Computed values

freestanding anatase (I41/amd) TiO2 (101) slab with 6 cation layers, 2×1 in-plane supercell, bare slab, 1 Al replacing Ti plus 1 F replacing O in a 39 Å² cell, dopants in the film's middle layers by one-shot HSE06 on r²SCAN+rVV10 orbitals and geometries (remark: not checked against measurements) => solution energy (taking up corundum and HF and giving off rutile TiO2 and H2O) -0.230 eV per Al
freestanding (001)-oriented ZrO2 thin film 6 cation layers thick, cut from the ferroelectric orthorhombic Pca2_1 phase, c-axis polarization, (1×2) surface cell, passivated with 2 OH⁻ at the positive polar face and 2 H⁺ at the negative polar face, 1 Al on Zr sites plus 1 F on O sites in a 53 Å² cell, dopants in the top cation layer at the positive polar face by r²SCAN+rVV10 (remark: not checked against measurements) => doping energy per Al atom with corundum Al2O3 and HF as reservoirs, forming monoclinic ZrO2 and H2O -1.261 eV per Al